First-principles data

LiIr [P-6m2], r2SCAN structure / PBEsol / ballistic conductance per unit area across the (0001) plane: 0.0756 ×10¹⁵ S/m² / ballistic conductance per unit area across the (10-10) plane: 1.16 ×10¹⁵ S/m² / ballistic conductance per unit area across the (11-20) plane: 1.22 ×10¹⁵ S/m² / ballistic conductance per unit area across the (10-11) plane: 1.03 ×10¹⁵ S/m²
La2Zn3Ge6 [Cmcm], r2SCAN structure, axes c < a < b / LAK / ballistic conductance per unit area across the (001) plane: 0.171 ×10¹⁵ S/m² / ballistic conductance per unit area across the (100) plane: 0.173 ×10¹⁵ S/m² / ballistic conductance per unit area across the (010) plane: 0.0940 ×10¹⁵ S/m² / ballistic conductance per unit area across the (110) plane: 0.171 ×10¹⁵ S/m² / ballistic conductance per unit area across the (101) plane: 0.185 ×10¹⁵ S/m² / ballistic conductance per unit area across the (011) plane: 0.168 ×10¹⁵ S/m²
B2 Ca1 Ir2 [Fddd, orthorhombic], structure optimized with r2SCAN, axes chosen so that c > b > a / r2SCAN + spin-orbit coupling / ballistic conductance per unit area across the (111) plane: 0.176 ×10¹⁵ S/m²
Lu3Ni2Ge3 [Cmcm], r2SCAN structure, axes a < b < c / r2SCAN + spin-orbit coupling / ballistic conductance per unit area across the (111) plane: 0.301 ×10¹⁵ S/m²
In3 Te4 [R-3m, rhombohedral], relaxed using the r2SCAN functional / r2SCAN + spin-orbit coupling (remark: without dispersion, so weakly bound layers or chains may lie too far apart) / ballistic conductance per unit area across the (0001) plane: 0.0706 ×10¹⁵ S/m² / ballistic conductance per unit area across the (10-10) plane: 0.215 ×10¹⁵ S/m² / ballistic conductance per unit area across the (11-20) plane: 0.213 ×10¹⁵ S/m² / ballistic conductance per unit area across the (10-11) plane: 0.214 ×10¹⁵ S/m²
Ca2 Li1 Si3 [Pnnm, orthorhombic], r2SCAN-optimized geometry with lattice parameters c < a < b / r2SCAN / ballistic conductance per unit area across the (111) plane: 0.263 ×10¹⁵ S/m²
B32 LiZn, relaxed using the r2SCAN functional / PBEsol / ballistic conductance per unit area across the (001) plane: 0.892 ×10¹⁵ S/m² / ballistic conductance per unit area across the (110) plane: 0.866 ×10¹⁵ S/m² / ballistic conductance per unit area across the (111) plane: 0.893 ×10¹⁵ S/m²
Pd3S [Cmcm], r2SCAN structure, axes b < c < a / LAK / ballistic conductance per unit area across the (001) plane: 0.217 ×10¹⁵ S/m² / ballistic conductance per unit area across the (100) plane: 0.329 ×10¹⁵ S/m² / ballistic conductance per unit area across the (010) plane: 0.171 ×10¹⁵ S/m² / ballistic conductance per unit area across the (110) plane: 0.253 ×10¹⁵ S/m² / ballistic conductance per unit area across the (101) plane: 0.270 ×10¹⁵ S/m² / ballistic conductance per unit area across the (011) plane: 0.188 ×10¹⁵ S/m²
Hg3 La1 [P6_3/mmc, hexagonal], relaxed using the r2SCAN functional / r2SCAN + spin-orbit coupling / ballistic conductance per unit area across the (0001) plane: 0.452 ×10¹⁵ S/m² / ballistic conductance per unit area across the (10-10) plane: 0.450 ×10¹⁵ S/m² / ballistic conductance per unit area across the (11-20) plane: 0.462 ×10¹⁵ S/m² / ballistic conductance per unit area across the (10-11) plane: 0.457 ×10¹⁵ S/m²
WAlB MAB phase, r2SCAN-optimized geometry with lattice parameters c < a < b / r2SCAN + spin-orbit coupling / ballistic conductance per unit area across the (001) plane: 0.278 ×10¹⁵ S/m² / ballistic conductance per unit area across the (100) plane: 0.393 ×10¹⁵ S/m² / ballistic conductance per unit area across the (010) plane: 0.173 ×10¹⁵ S/m² / ballistic conductance per unit area across the (110) plane: 0.385 ×10¹⁵ S/m² / ballistic conductance per unit area across the (101) plane: 0.340 ×10¹⁵ S/m² / ballistic conductance per unit area across the (011) plane: 0.274 ×10¹⁵ S/m²
B4 V3 [Immm, orthorhombic] / LAK (remark: not checked against measurements) / ballistic conductance per unit area across the (111) plane: 0.798 ×10¹⁵ S/m² / direction-averaged specific Sharvin conductance: 0.795 ×10¹⁵ S/m²
NiAs-type RhBi [P63/mmc], r2SCAN structure / LAK (remark: the lattice has imaginary phonons at 295 K in one or more functionals) / ballistic conductance per unit area across the (0001) plane: 0.723 ×10¹⁵ S/m² / ballistic conductance per unit area across the (10-10) plane: 0.861 ×10¹⁵ S/m² / ballistic conductance per unit area across the (11-20) plane: 0.847 ×10¹⁵ S/m² / ballistic conductance per unit area across the (10-11) plane: 0.795 ×10¹⁵ S/m²
CaNi2Ge2 [I4/mmm] / LAK (remark: not checked against measurements) / ballistic conductance per unit area across the (001) plane: 0.632 ×10¹⁵ S/m² / ballistic conductance per unit area across the (100) plane: 0.800 ×10¹⁵ S/m² / ballistic conductance per unit area across the (110) plane: 0.773 ×10¹⁵ S/m² / ballistic conductance per unit area across the (101) plane: 0.802 ×10¹⁵ S/m² / ballistic conductance per unit area across the (111) plane: 0.784 ×10¹⁵ S/m² / direction-averaged specific Sharvin conductance: 0.767 ×10¹⁵ S/m²
LaBi [Fm-3m], r2SCAN structure / LAK (remark: without dispersion, so weakly bound layers or chains may lie too far apart; its Fermi surface is small, so slight doping could change this greatly) / ballistic conductance per unit area across the (001) plane: 0.0464 ×10¹⁵ S/m² / ballistic conductance per unit area across the (110) plane: 0.0480 ×10¹⁵ S/m² / ballistic conductance per unit area across the (111) plane: 0.0491 ×10¹⁵ S/m²
CaPdAl [Pbcm], r2SCAN structure, axes c < a < b / r2SCAN / ballistic conductance per unit area across the (111) plane: 0.343 ×10¹⁵ S/m²
B6 Rh8 Sr3 [Fmmm, orthorhombic], structure optimized with r2SCAN, axes chosen so that c > b > a / HSE06 / ballistic conductance per unit area across the (001) plane: 0.249 ×10¹⁵ S/m² / ballistic conductance per unit area across the (100) plane: 0.304 ×10¹⁵ S/m² / ballistic conductance per unit area across the (010) plane: 0.266 ×10¹⁵ S/m² / ballistic conductance per unit area across the (110) plane: 0.295 ×10¹⁵ S/m² / ballistic conductance per unit area across the (101) plane: 0.307 ×10¹⁵ S/m² / ballistic conductance per unit area across the (011) plane: 0.287 ×10¹⁵ S/m²
ordered Mg0.75Hg0.25 [P6_3/mmc, hexagonal], relaxed using the r2SCAN functional / r2SCAN / ballistic conductance per unit area across the (0001) plane: 0.338 ×10¹⁵ S/m² / ballistic conductance per unit area across the (10-10) plane: 0.399 ×10¹⁵ S/m² / ballistic conductance per unit area across the (11-20) plane: 0.400 ×10¹⁵ S/m² / ballistic conductance per unit area across the (10-11) plane: 0.383 ×10¹⁵ S/m²
B2 Ru1 [Pmmn, orthorhombic], r²SCAN geometry, a < c < b setting / r2SCAN + spin-orbit coupling / ballistic conductance per unit area across the (111) plane: 0.357 ×10¹⁵ S/m²
CuAu I / PBEsol (remark: not checked against measurements; the lattice has imaginary phonons at 295 K in one or more functionals) / ballistic conductance per unit area across the (001) plane: 0.876 ×10¹⁵ S/m² / ballistic conductance per unit area across the (100) plane: 0.953 ×10¹⁵ S/m² / ballistic conductance per unit area across the (110) plane: 0.893 ×10¹⁵ S/m² / ballistic conductance per unit area across the (101) plane: 0.887 ×10¹⁵ S/m² / ballistic conductance per unit area across the (111) plane: 0.920 ×10¹⁵ S/m² / direction-averaged specific Sharvin conductance: 0.909 ×10¹⁵ S/m²
body-centered cubic Na, relaxed using the r2SCAN functional / HSE06 / ballistic conductance per unit area across the (001) plane: 0.526 ×10¹⁵ S/m² / ballistic conductance per unit area across the (110) plane: 0.525 ×10¹⁵ S/m² / ballistic conductance per unit area across the (111) plane: 0.526 ×10¹⁵ S/m²
BaZn5 [Cmcm], r2SCAN structure, axes c < b < a / LAK / ballistic conductance per unit area across the (111) plane: 0.414 ×10¹⁵ S/m²
La1 Pd1 Sb2 [P4/nmm, tetragonal], relaxed using the r2SCAN functional / r2SCAN (remark: without dispersion, so weakly bound layers or chains may lie too far apart) / ballistic conductance per unit area across the (001) plane: 0.202 ×10¹⁵ S/m² / ballistic conductance per unit area across the (100) plane: 0.508 ×10¹⁵ S/m² / ballistic conductance per unit area across the (110) plane: 0.491 ×10¹⁵ S/m² / ballistic conductance per unit area across the (101) plane: 0.472 ×10¹⁵ S/m² / ballistic conductance per unit area across the (111) plane: 0.471 ×10¹⁵ S/m²
OsAl [Pm-3m] / RPBE (remark: not checked against measurements) / ballistic conductance per unit area across the (001) plane: 1.23 ×10¹⁵ S/m² / ballistic conductance per unit area across the (110) plane: 1.33 ×10¹⁵ S/m² / ballistic conductance per unit area across the (111) plane: 1.36 ×10¹⁵ S/m² / direction-averaged specific Sharvin conductance: 1.32 ×10¹⁵ S/m²
C15 TaCr2, relaxed using the r2SCAN functional / LAK / ballistic conductance per unit area across the (001) plane: 0.698 ×10¹⁵ S/m² / ballistic conductance per unit area across the (110) plane: 0.704 ×10¹⁵ S/m² / ballistic conductance per unit area across the (111) plane: 0.708 ×10¹⁵ S/m²
H1 Li1 Pd1 [P4/mmm, tetragonal], relaxed using the r2SCAN functional / HSE06 / ballistic conductance per unit area across the (001) plane: 0.448 ×10¹⁵ S/m² / ballistic conductance per unit area across the (100) plane: 0.521 ×10¹⁵ S/m² / ballistic conductance per unit area across the (110) plane: 0.433 ×10¹⁵ S/m² / ballistic conductance per unit area across the (101) plane: 0.511 ×10¹⁵ S/m² / ballistic conductance per unit area across the (111) plane: 0.464 ×10¹⁵ S/m²
Au2 Be1 [I4/mmm, tetragonal] / HSE06 (remark: not checked against measurements) / ballistic conductance per unit area across the (001) plane: 0.842 ×10¹⁵ S/m² / ballistic conductance per unit area across the (100) plane: 0.876 ×10¹⁵ S/m² / ballistic conductance per unit area across the (110) plane: 0.850 ×10¹⁵ S/m² / ballistic conductance per unit area across the (101) plane: 0.866 ×10¹⁵ S/m² / ballistic conductance per unit area across the (111) plane: 0.866 ×10¹⁵ S/m² / direction-averaged specific Sharvin conductance: 0.871 ×10¹⁵ S/m²
Ge6 Ir7 Sc4 [Im-3m, cubic], relaxed using the r2SCAN functional / PBEsol / ballistic conductance per unit area across the (001) plane: 0.287 ×10¹⁵ S/m² / ballistic conductance per unit area across the (110) plane: 0.307 ×10¹⁵ S/m² / ballistic conductance per unit area across the (111) plane: 0.313 ×10¹⁵ S/m²
Ta3Ni2Si [Fd-3m], r2SCAN structure / r2SCAN + spin-orbit coupling / ballistic conductance per unit area across the (001) plane: 0.182 ×10¹⁵ S/m² / ballistic conductance per unit area across the (110) plane: 0.194 ×10¹⁵ S/m² / ballistic conductance per unit area across the (111) plane: 0.197 ×10¹⁵ S/m²
La1 Rh1 [Cmcm, orthorhombic], r²SCAN geometry, a < c < b setting / r2SCAN / ballistic conductance per unit area across the (001) plane: 0.303 ×10¹⁵ S/m² / ballistic conductance per unit area across the (100) plane: 0.260 ×10¹⁵ S/m² / ballistic conductance per unit area across the (010) plane: 0.193 ×10¹⁵ S/m² / ballistic conductance per unit area across the (110) plane: 0.256 ×10¹⁵ S/m² / ballistic conductance per unit area across the (101) plane: 0.281 ×10¹⁵ S/m² / ballistic conductance per unit area across the (011) plane: 0.300 ×10¹⁵ S/m²
Au1 Bi1 Li2 [F-43m, cubic], relaxed using the r2SCAN functional / r2SCAN (remark: the lattice has imaginary phonons at 295 K in one or more functionals) / ballistic conductance per unit area across the (001) plane: 0.202 ×10¹⁵ S/m² / ballistic conductance per unit area across the (110) plane: 0.188 ×10¹⁵ S/m² / ballistic conductance per unit area across the (111) plane: 0.186 ×10¹⁵ S/m²
Ta2Si [I4/mcm] / TASK (remark: not checked against measurements) / ballistic conductance per unit area across the (001) plane: 0.525 ×10¹⁵ S/m² / ballistic conductance per unit area across the (100) plane: 0.426 ×10¹⁵ S/m² / ballistic conductance per unit area across the (110) plane: 0.434 ×10¹⁵ S/m² / ballistic conductance per unit area across the (101) plane: 0.485 ×10¹⁵ S/m² / ballistic conductance per unit area across the (111) plane: 0.487 ×10¹⁵ S/m² / direction-averaged specific Sharvin conductance: 0.470 ×10¹⁵ S/m²
Cu1 S2 [Pnnm, orthorhombic], r2SCAN-optimized geometry with lattice parameters c < a < b / PBEsol / ballistic conductance per unit area across the (001) plane: 0.589 ×10¹⁵ S/m² / ballistic conductance per unit area across the (100) plane: 0.710 ×10¹⁵ S/m² / ballistic conductance per unit area across the (010) plane: 0.492 ×10¹⁵ S/m² / ballistic conductance per unit area across the (110) plane: 0.665 ×10¹⁵ S/m² / ballistic conductance per unit area across the (101) plane: 0.618 ×10¹⁵ S/m² / ballistic conductance per unit area across the (011) plane: 0.589 ×10¹⁵ S/m²